With r²SCAN with HSE06 band edges, we obtain for the F_O defect in silver zinc phosphate (space group P21/c) (4e site at (0.07, 0.12, 0.19), most favorable growth conditions for the defect) a defect formation energy at the valence band maximum (q = +1) of -0.37 eV and a defect formation energy at the valence band maximum (q = -1) of 5.39 eV.
With r²SCAN with HSE06 band edges, we obtain for the F_O defect in calcium monoaluminate (space group P21/c) (4e site at (0.49, 0.66, 0.56), most favorable growth conditions for the defect) a defect formation energy at the valence band maximum (q = +1) of -3.32 eV and a defect formation energy at the valence band maximum (q = -1) of 7.62 eV.
Calculations on the Si_B defect in YAB (yttrium aluminium borate) (space group R32) (9e site at (0.56, 0, 0.5), most favorable growth conditions for the defect) with r²SCAN with HSE06 band edges (remark: further charges may be stable) yield a defect formation energy at the valence band maximum (q = +1) of -2.45 eV, a defect formation energy at the valence band maximum (q = 0) of 3.47 eV and a defect formation energy at the valence band maximum (q = -1) of 8.25 eV.
Calculations on the W_i defect in tellurantimony (diantimony tritelluride) (optimal growth conditions for forming the defect) with r²SCAN+rVV10 with HSE06 band edges (remark: further charges may be stable) yield a defect formation energy at the valence band maximum (q = +4) of 2.93 eV, a defect formation energy at the valence band maximum (q = +3) of 2.81 eV and a defect formation energy at the valence band maximum (q = +2) of 2.63 eV.
Calculations on the Li_Cd defect in BeCd3S4 (space group P-43m) (optimal growth conditions for forming the defect) with r²SCAN with HSE06 band edges yield a defect formation energy at the valence band maximum (q = +1) of 0.79 eV, a defect formation energy at the valence band maximum (q = 0) of 1.04 eV and a defect formation energy at the valence band maximum (q = -1) of 1.55 eV.
With r²SCAN with HSE06 band edges, we obtain for the O_i defect in B2BaHfO6 (space group R-3c) (optimal growth conditions for forming the defect) (remark: further charges may be stable) a defect formation energy at the valence band maximum (q = +1) of 2.10 eV, a defect formation energy at the valence band maximum (q = 0) of 2.80 eV, a defect formation energy at the valence band maximum (q = -1) of 5.00 eV and a defect formation energy at the valence band maximum (q = -2) of 7.13 eV.
With r²SCAN with HSE06 band edges, we obtain for La on Ca's site in CaMg(AsO4)F (space group C2/c) (in the growth that favours it most) a defect formation energy at the valence band maximum (q = +1) of -3.50 eV and a defect formation energy at the valence band maximum (q = -1) of 6.78 eV.
Calculations on the N_S defect in S3SbTl3 (space group R3m) (optimal growth conditions for forming the defect) with r²SCAN+rVV10 with HSE06 band edges (remark: further charges may be stable) yield a defect formation energy at the valence band maximum (q = +2) of 2.27 eV, a defect formation energy at the valence band maximum (q = +1) of 2.75 eV and a defect formation energy at the valence band maximum (q = -1) of 4.22 eV.